Simulation summary

According to r2SCAN, a N-for-O substitution (N$_\text{O}$) in anatase titanium dioxide (net spin 0 μB at charge +1 and 1 μB at charge 0, in a metastable form at charge +1) (remark: one charge is never the lowest (negative U); a lower electronic state was found; such values missed their lab check) has a PL FWHM (0 K, electron capture, initial charge +1) of 0.52 eV.

According to PBE0-D3(BJ)//ωB97X-D3(BJ), the product complex of the gas-phase ligand exchange Ti(CH3)CpCl2 + Al(CH3)3 → Ti(CH3)2CpCl + Al(CH3)2Cl (singlet) (remark: not checked against measurements) has an enthalpy at 298 K with respect to the infinitely separated reactants of -62.0 kJ/mol.

According to RPBE, Ge segregated to a substitutional site at the Σ5 (310)[001] STGB in fcc Cu (one Ge atom per 0.20 nm² of boundary, pulled along its normal at 0 K with the lateral lattice held, 40-site bicrystal 3.6 Å across at its narrowest with boundaries 12 Å apart) (remark: not checked against measurements) has a relative difference in ideal tensile strength (segregated minus clean boundary) of -19.1 %.

At the PBEsol ΔSCF on r²SCAN+rVV10 geometries level, a Ge atom (in Cl3Ge; bonded to 3 Cl, and to Si of the surface) of reacted GeCl4 (split into Cl3Ge (on Si) and Cl (on Si)) on dimerized Si(100) (2×1) fully covered by OH/H pairs, one per dimer, with the OH groups in line along one side of the row (coverage 0.85 per nm²) (remark: not checked against measurements; the surface is metastable, as it has a lower form; includes a rearrangement of the slab; a 3p hole stands in for the 3d one; other products may be lower) shows a Ge 3d5/2 CLS relative to Ge coordinated to 4 Cl in an isolated GeCl$_{4}$ molecule of -3.39 eV.

According to r2SCAN, a free-standing [2$\bar{1}$$\bar{1}$0] nanowire (d = 1.91 nm) of molybdenum phosphide (MoP) [P$\bar{6}$m2] (64 atoms per repeat, as Mo32P32, 300 K, current along the wire) (remark: not checked against measurements; magnetic here, unlike the bulk, perhaps spuriously) has a Sharvin conductance of 15.4 G₀, a Sharvin conductance per unit area of 0.417 ×10¹⁵ S/m², a (G$_{bal}$/A)/(G$_{bal}$/A)_bulk of 0.696, a bulk-normalized conductivity (CRTA, same τ as bulk) of 0.342 and a relative contribution of the majority spin channel to the total ballistic conductance of 50 %.

At the r²SCAN+rVV10 on r²SCAN geometries level, cleavage fracture on a (10$\bar{1}$0) plane decorated with Sc_Ga substitutional defects in gallium nitride (GaN) [P6$_{3}$mc] (wurtzite structure, 1.51 Sc per nm² or 1 per 4 primitive cells of the plane, neutral cell, cut between atomic planes 1.84 Å apart, with Ga and N outermost on both sides) (remark: not checked against measurements) shows an E$_{seg}$ per Sc atom (bulk → relaxed cleavage surface, negative values weaken cohesion) of -0.53 eV, a relaxed (W$_{sep}$ − W$_{sep}$,pure)/W$_{sep}$,pure of -3.1 % and a relaxed cleavage energy (sum over both faces) of 4.00 J/m^2.

At the r2SCAN level, the F-N complex (off-center substitutional F at the Ru site, interstitial N) in Ru [P63/mmc, hexagonal] (96-site supercell, 3.54 Å apart, sharing no host neighbours, F beside 3 Ru, N beside 6 Ru) shows an excess relaxation volume of the pair over the two separated defects combined of -0.5 Å^3, a largest displacement among the host lattice atoms of 0.17 Å, a q$_{Bader}$(F) of -0.68 e, a minimum F-Ru distance of 2.16 Å, an offset Δr(F) from the lattice site of 0.71 Å and a q$_{Bader}$(N) of -1.10 e.

At the r2SCAN level, an O atom (bonded to 3 In; 3.55 Å from the defect) at an O vacancy holding two H (charge +2; as one H on metal and a hydroxyl; the missing O was bonded to 3 In and 1 Ga; nearest metals Ga at 1.8 Å, In at 2.2 Å, In at 2.5 Å, In at 2.8 Å and In at 3.6 Å) in a-InGaZnO (In:Ga:Zn = 10:1:1) (remark: such values missed their lab check; a learned potential made the glass; includes a lasting rearrangement of the glass) shows an oxygen-17 quadrupolar coupling C_Q of 3.64 MHz and an electric-field-gradient (EFG) asymmetry η of 0.86.

At the r2SCAN level, an In atom (bonded to 5 O; 3.67 Å from the defect) at an O vacancy with one H 2.2 Å away (charge -1; as H on metal; the missing O was bonded to 2 In and 1 Zn; the metals nearest to the vacant site are In at 1.6 Å, Zn at 1.7 Å, In at 2.4 Å, Ga at 3.3 Å and In at 3.5 Å) in a-InGaZnO (In:Ga:Zn = 3:1:1) (remark: such values missed their lab check, which had only other elements; a learned potential made the glass; it may ionize in a larger cell; metals trap two of the electrons, and in HSE06 such forms are almost never as stable as charge +1) shows a C_Q(¹¹⁵In) of 309 MHz and an electric-field-gradient (EFG) asymmetry η of 0.55.

According to r²SCAN ΔSCF, an O atom (neighbours Zn at 1.92 Å (which has 3 O), In at 1.99 Å (5 O), In at 2.15 Å (6 O); 2.84 Å from the defect) at interstitial H (charge -1; as H on metal; nearest metals Zn at 1.7 Å, Zn at 1.7 Å, Ga at 2.6 Å, Ga at 3.1 Å and In at 3.3 Å) in a-InGaZnO (In:Ga:Zn = 1:4:1) (remark: not checked against measurements; a learned potential made the glass; usually not the lowest form at this charge; without the cell's charged background, about 0.2 eV higher per unit of positive charge) has an E$_{B}$(O 1s) − ⟨E$_{B}$(O 1s, defect-free film)⟩ of -0.93 eV.

At the r²SCAN ΔSCF on r²SCAN+rVV10 geometries level, an N atom (in C3H11AlNO3; bonded to 3 C and Al) of the adsorbed product of the step O-AlH2(NMe3)* + O3 → O-AlH(NMe3)(OOOH)* (earlier: AlH3(NMe3) binds at O-H and loses H as H2) on (101)-oriented α-cristobalite SiO$_{2}$ with a single-silanol surface concentration of 4.9 × 10¹⁴ cm⁻² (coverage 0.61 per nm²) (remark: its lab check passed, but had no case like this; the product may have lower forms) shows a N 1s binding energy (referenced to the vacuum level of the adsorbate-free surface, calibrated to one measured line) of 406.93 eV.

According to r2SCAN, dinickel silicide (Ni$_{2}$Si) [Pnma] (Co2Si-type structure, axes b < a < c, in tension along [001], other stresses relaxed) has a min. phonon freq. (17.5% tensile strain, small-supercell q-points, excl. Γ acoustic modes, imaginary if < 0) of 0.94 THz.

According to CCSD(T)//ωB97X-D3(BJ), the gas-phase oxidative addition IrCp + H2O → IrHCp(OH) (remark: the same calculation in ωB97M-V missed its lab check on activation energies; strong spin-orbit coupling is left out; its basis overbinds saddles with such heavy atoms, so the barrier is probably too low) has an enthalpic barrier at 298 K from infinitely separated reactants along the singlet reaction path of -75.2 kJ/mol.

According to r2SCAN, an Ir-for-N substitution (Ir$_\text{N}$) in Ti$_{2}$AlN [P6$_{3}$/mmc] (remark: not checked against measurements) has a heat of solution of iridium (references: bulk Ir, N$_{2}$) of 7.73 eV.

According to r2SCAN, an In atom (with a share of the trapped electrons; neighbours O at 2.11, 2.21, 2.30 and 2.38 Å; nearest metal Zn at 2.86 Å; 1.42 Å from the defect) at an O vacancy with one H 4.1 Å away (charge -1; as H on metal; the missing O was bonded to 1 In and 3 Zn; the metals nearest to the vacant site are In at 1.4 Å, Zn at 1.8 Å, Zn at 2.1 Å, Zn at 2.7 Å and Zn at 3.3 Å) in amorphous InZnO_x (In/Zn = 1/3) (remark: such values missed their lab check, which had only other elements; a learned potential made the glass; it may ionize in a larger cell; metals trap two of the electrons, and in HSE06 such forms are almost never as stable as charge +1) has a C_Q(¹¹⁵In) of 161 MHz and an electric-field-gradient (EFG) asymmetry η of 0.38.

At the RPBE on r²SCAN geometries level, an Ir-for-Ti substitution (Ir$_\text{Ti}$) in Ti$_{2}$CN [I4$_{1}$/amd] (an ordered alloy) (remark: not checked against measurements) shows an Ir impurity formation energy, referenced to bulk Ir and bulk Ti of 4.97 eV.

At the harmonic transition-state theory on optB88-vdW//rev-vdW-DF2 level, the isomerization of adsorbed cyclo[CH(CH$_{3}$)CH$_{2}$N(CH$_{3}$)$_{2}$SiHO] to adsorbed SiHN(CH$_{2}$CH(CH$_{3}$)(O))(CH$_{3}$)$_{2}$ on the (111) facet of Ni (remark: the same calculation in rev-vdW-DF2 missed its lab check on barriers) shows a 200 °C forward rate constant, log10(k/s⁻¹) of -0.9, a 300 °C forward rate constant, log10(k/s⁻¹) of 1.4, a 400 °C forward rate constant, log10(k/s⁻¹) of 3.0 and a log10 k$_{r}$ (s⁻¹) for the reverse reaction at 300 °C of 9.6.

According to r²SCAN on HSE06 geometries, Mo on Al's site in wurtzite AlN [P63mc] (charge +1, spin 1, about C3v symmetry, nucleus: Mo with 4 N at 1.96 to 2.06 Å, part of the defect and with the most spin) has a spin density integrated over the atom's Voronoi cell of 1.527 electrons.

At the optB88-vdW//rev-vdW-DF2 level, the reaction N$_{2}$H$_{4}$* → NH$_{2}$NH* + H* on Rh(111) precovered with 1.3 hfac per nm² (1.57 nm² cell, hfac: hexafluoroacetylacetonate) (remark: the same calculation in rev-vdW-DF2 missed its lab check on clean surfaces' barriers; the clean surface's cell may differ in width) shows a change in transition-state energy from the clean surface, with both energies relative to the gas of -0.39 eV.

At the r²SCAN+rVV10 level, the band of the rock of CH3 bonded to C (mixed with the twist of CH2 bonded to C and Ir; the 3rd highest in wavenumber of 3 such; one mode per cell) at the reacting site after the step ZnEt* → Zn* + Et* (earlier: ZnEt2 dissociates at its bond to Et) on bare Ir(111) (1.0 nm² cell) (remark: such values missed their lab check in r2SCAN+rVV10; noisy force constants; the product may have lower forms) shows a harmonic frequency ω of 912 cm-1 and an ω$_{harm}$ (D in place of H) of 662 cm-1.

At the HSE06 level, monoclinic (P21/c) HfO2 with Si on 3.12% of the cation sites and Ce on 3.12% of the cation sites (stress-free, one quasi-random Hf30SiCeO64 cell) (remark: not checked against measurements) shows a shortest cell edge in the pseudocubic setting of 5.129 Å, a length of the middle pseudocubic axis of 5.151 Å and a longest edge of the pseudocubic cell of 5.338 Å.

According to r²SCAN+rVV10, the band of the bend of OH bonded to two Hf (the lower in wavenumber of 2 such; 2 modes per cell) at the reacting site before the step O-H* + SiH3(NSi2H6) → O-SiH3* + disilazane on hydroxylated m-HfO$_{2}$($\bar{1}$11) surface (OH coverage: 2.3 nm⁻² terminal, 2.3 nm⁻² bridging) (1.3 nm² cell) (remark: such values missed their lab check in r2SCAN+rVV10) has an intensity-weighted mean harmonic frequency of 936 cm-1 and an ω$_{harm}$ (D in place of H) of 679 cm-1.

According to binary-encounter-Bethe (BEB) theory on G0W0 levels//ωB97X-D3(BJ), gaseous ScEt2(OH) (name: diethyl(hydroxo)scandium) (remark: not checked against measurements) has a maximum of the total ionization cross section σ$_{ion}$(E) for electron collisions of 19.1 Å² and an electron impact energy at maximum σ$_{ion}$ of 72 eV.

According to r2SCAN, an O atom (bonded to 2 In and 2 Zn; 3.11 Å from the defect) at an O vacancy (charge 0; the missing O was bonded to 2 In and 2 Zn; nearest metals In at 1.8 Å, In at 1.9 Å, Zn at 2.0 Å, Zn at 2.6 Å and Ga at 3.7 Å) in a-InGaZnO (In:Ga:Zn = 5:1:6) (remark: not checked against measurements; a learned potential made the glass; with the core hole its sign may differ) has an O 1s binding energy shift without final-state effects, relative to the O average in the defect-free film of 0.19 eV and an initial-state chemical shift of the O 1s XPS binding energy from the same atom's defect-free value of 0.15 eV.

According to RPBE on r²SCAN geometries, interstitial Sb (Sb$_\text{i}$) in dimolybdenum carbide (Mo$_{2}$C) [Pbcn] (remark: not checked against measurements) has an E$_{sol}$(Sb) vs. bulk Sb of 7.38 eV.

According to r2SCAN, cubic zinc-blende GaN with 16.7% of the cations substituted by Be and 16.7% by Hf (stress-free, one quasi-random Ga32Be8Hf8N48 cell) (remark: not checked against measurements; sensitive to the k-mesh or electronic state) has an energy relative to the wurtzite phase of 21.9 meV per formula unit.

According to HSE06, a near-interface Ga dangling bond (three N neighbours) with an extra F, Si$_{3}$N$_{4}$ on polar-face GaN (0.6 Å into the GaN from interface 1, the Ga face, (0001), of GaN against Si3N4) (remark: one site in one model; the defect moves or rebonds away from this site; the site was built around H, so may be tight; a lower structure may be missing; the passivant also bonds to other atoms; not checked against measurements) has a binding energy relative to an isolated F atom with the Fermi level at the conduction band minimum of GaN (positive = bound) of 5.13 eV.

According to r²SCAN+rVV10, polar orthorhombic ZrO$_{2}$ (space group Pca2_1) with 12.5% of the cations replaced by Gd and 6.25% of the anions replaced by F (stress-free, one quasi-random Zr28Gd4O60F4 cell, uniform polarization reversal through the tetragonal structure) (remark: not checked against measurements; the tetragonal structure is distorted) has a polarization reversal barrier of 44.3 meV per formula unit, an energy of the switched state relative to the initial state, with the dopant sites unchanged of 20.7 meV per formula unit and a spontaneous polarization P$_{s}$ (half the switched charge along c) of 46.8 μC/cm2.

According to rev-vdW-DF2 on r²SCAN+rVV10 geometries, the reaction Se-Se + H2 → Se-H + H-Se of one molecule with one Se-Se bond in GeSe$_{2}$ in non-crystalline form (mean over 2 typical bonds) (remark: barely checked against measurements; a learned potential made the glass; probably about 0.2 eV too low, to judge by coupled cluster on molecules) has a TS energy (relative to the isolated molecule and bare glass) of 1.51 eV and a reaction barrier measured from the molecule's most stable state beside the bond of 1.49 eV.

At the binary-encounter-Bethe (BEB) theory on G0W0 levels//ωB97X-D3(BJ) level, gaseous AlH3(NCMe) (name: (acetonitrile)trihydridoaluminium) (remark: not checked against measurements) shows a total electron-impact ionization cross section Q$_{ion}$(10 eV) of 0.0191 Å², a total electron-impact ionization cross section Q$_{ion}$(12 eV) of 0.856 Å², a total electron-impact ionization cross section Q$_{ion}$(15 eV) of 2.29 Å², a total electron-impact ionization cross section Q$_{ion}$(20 eV) of 4.79 Å², a total electron-impact ionization cross section Q$_{ion}$(30 eV) of 8.21 Å² and a total electron-impact ionization cross section Q$_{ion}$(50 eV) of 10.6 Å².

According to HSE06 ΔSCF on r²SCAN geometries, a Ca-for-Si substitution (Ca$_\text{Si}$) in 4H-silicon carbide (4H polytype, charge -2, on the Si site with 4 C at 1.88 to 1.89 Å, atom: Si with 4 C at 1.79 to 1.93 Å, 3.1 Å from the defect) (remark: such values missed their lab check; the frozen core may make Si's shifts 10 to 20% too large) has a silicon 2p core-electron binding energy minus its value at the same site in the defect-free lattice of -1.02 eV and a Si 2p XPS chemical shift vs. the mean of all silicon sites in the defect-free crystal of -1.00 eV.

At the HSE06 on r²SCAN+rVV10 geometries level, cubic zinc-blende AlN with 16.7% of the cations substituted by Li and 16.7% by Ta (stress-free, one quasi-random Al32Li8Ta8N48 cell) (remark: this method missed its lab check) shows a theoretical band gap (counting any defect levels) of 1.59 eV.